Calculated properties

When InAuCuY (F-43m, #216) is calculated with r²SCAN, the real dielectric function ε_1(633 nm) is -14 and the imaginary relative permittivity (2nk) at 633 nm is 26. When Zn4ZrMg3 (P4/mmm, #123) is calculated with r²SCAN, the real dielectric function ε_1(633 nm) is -4.9 and the imaginary relative permittivity (2nk) at 633 nm is 23.